DFT results

[r2SCAN+D3(BJ)] TaW2MoSe8 (#8), neutral W-site vacancy (site 2 of 2), 24 atoms per supercell: density of states within about 0.4 eV of the Fermi level = 0.227 states/eV per atom
[PBEsol] LaAu2Ge2 (#139), Zn dopant on an Au site, 1 out of 10: density of states within about 0.4 eV of the Fermi level = 0.278 states/eV per atom
[PBEsol] LaB2C2 (P4/mbm): density of states within about 0.4 eV of the Fermi level = 0.190 states/eV per atom
[r2SCAN+D3(BJ)-ATM+SOC] A15 Mo3Si, Ti dopant on a Si site, 1 out of 8: density of states within about 0.4 eV of the Fermi level = 0.493 states/eV per atom